Calculated properties

Nb solute at the Σ7(213̄0)[0001] STGB in hcp Ru, most stable site, one solute atom per 0.61 nm² by r2SCAN => shortest Nb-Ru distance from the solute 2.68 Å, Bader charge of the Nb solute 1.33 e, Hirshfeld magnetic moment of the Nb solute 0.00 μB, Voronoi volume of the Nb solute 17.1 Å³